DFT results

Within r2SCAN meta-GGA, Ag2SiP2 (space group I-42d) is found to have a total magnetic moment per atom of 0.00 μB per atom.
Within HSE06 hybrid DFT, Ba4Bi3MgO12 (space group Im-3m) is found to have a total magnetic moment per atom of 0.00 μB per atom.
Within r2SCAN meta-GGA, W3Mo4 (space group I4/mmm) is found to have a total magnetic moment per atom of 0.00 μB per atom.
Within r2SCAN meta-GGA, Gd3Te4 (space group I-43d) (remark: the magnetic order is undecided) is found to have a total magnetic moment per atom of 0.00 μB per atom.
GaSb3O6 (space group Cmc21) was studied in r2SCAN meta-GGA, where its total magnetic moment per atom equals 0.00 μB per atom.
Within HSE06+D3, AlSiCN (space group P3m1) is found to have a total magnetic moment per atom of 0.00 μB per atom.
Within r2SCAN meta-GGA, intermetallic Pt3CuAl (space group Cmmm) is found to have a total magnetic moment per atom of 0.00 μB per atom.
samarium tritelluride (SmTe3) (space group Cmcm) was studied in r2SCAN+D4 (remark: 4f moments left out), where its total magnetic moment per atom equals 0.00 μB per atom.